Computed values

At the r2SCAN level, ordered Mg0.5Zn0.5O(11-20) surface [No. 160] (9.7 Å slab) shows a theoretical band gap of 2.40 eV. Experiment gives Mg0.5Zn0.5O (alloy) a band gap of 4.5 eV (film, metastable solid solution).
According to PBEsol, SnRbCsBr6 [No. 216] has a theoretical band gap of 1.20 eV.
At the LDA level, HfBr4 [P2/c] shows a theoretical band gap of 3.01 eV.
According to r2SCAN+SOC, Ga2Al2N3As [Cm] has a theoretical band gap of 0.00 eV.